DFT results

DFT (r2SCAN) predicts that Pb7Cl2F12 (P-6) (remark: has imaginary modes) has an electronic dielectric constant of 3.69, a refractive index n of 1.92, a birefringence of 0.041, a reflectivity below the band gap of 0.099, an electronic polarisability of 40.8 Å³ per formula unit and a max. polar LO freq. of 354 cm-1. r2SCAN and r2SCAN+rVV10 gives BaCd2P2 (P-3m1) an electronic dielectric constant of 10.1, an ionic dielectric constant of 8.89, a refractive index n of 3.18, a birefringence of 0.145, a reflectivity below the band gap of 0.272 and an electronic polarisability of 22.8 Å³ per formula unit. hybrid DFT (HSE06) gives hexagonal Ta7LuO19 (P-6c2) an electronic dielectric constant of 4.68, a refractive index n of 2.16, a birefringence of 0.049, a reflectivity below the band gap of 0.135 and an electronic polarisability of 43.5 Å³ per formula unit. r2SCAN+U and HSE06 gives thortveitite-type Ni2As2O7 (remark: has imaginary modes) an electronic dielectric constant of 3.50, a refractive index n of 1.87, a birefringence of 0.028, a reflectivity below the band gap of 0.092, an electronic polarisability of 13.9 Å³ per formula unit and a max. polar LO freq. of 1101 cm-1. hybrid DFT (HSE06) predicts that monoclinic TaTiLaO6 (C2) has an electronic dielectric constant of 4.26, a refractive index n of 2.06, a birefringence of 0.209, a reflectivity below the band gap of 0.121 and an electronic polarisability of 14.8 Å³ per formula unit. DFT (r2SCAN) gives hexagonal Ga2CuAgO4 (P-6m2) an electronic dielectric constant of 5.55, an ionic dielectric constant of 4.71, a refractive index n of 2.36, a birefringence of 0.191, a reflectivity below the band gap of 0.163 and an electronic polarisability of 13.2 Å³ per formula unit. r2SCAN and HSE06 gives BaCuZn2F8 (P-1) an electronic dielectric constant of 2.21, an ionic dielectric constant of 4.76, a refractive index n of 1.49, a birefringence of 0.065, a reflectivity below the band gap of 0.038 and an electronic polarisability of 11.9 Å³ per formula unit. hybrid DFT (HSE06) predicts that Ba2CoWO6 (Fm-3m) has an electronic dielectric constant of 4.49, a refractive index n of 2.12, a birefringence of 0.000, a reflectivity below the band gap of 0.129 and an electronic polarisability of 17.2 Å³ per formula unit. r2SCAN+U and HSE06 gives Sr2MnTeO6 (I4/m) (remark: has imaginary modes) an electronic dielectric constant of 3.84, a refractive index n of 1.96, a birefringence of 0.035, a reflectivity below the band gap of 0.105, an electronic polarisability of 15.1 Å³ per formula unit and a max. polar LO freq. of 722 cm-1. hybrid DFT (HSE06) gives triclinic Sn4TiO10 (P-1) an electronic dielectric constant of 4.26, a refractive index n of 2.06, a birefringence of 0.139, a reflectivity below the band gap of 0.120 and an electronic polarisability of 21.9 Å³ per formula unit. hybrid DFT (HSE06) gives rhombohedral TaAgO3 (R3c) an electronic dielectric constant of 5.32, a refractive index n of 2.31, a birefringence of 0.007, a reflectivity below the band gap of 0.156 and an electronic polarisability of 8.54 Å³ per formula unit. hybrid DFT (HSE06) predicts that monoclinic WCa2O5 (P21/c) has an electronic dielectric constant of 3.94, a refractive index n of 1.99, a birefringence of 0.038, a reflectivity below the band gap of 0.109 and an electronic polarisability of 12.1 Å³ per formula unit.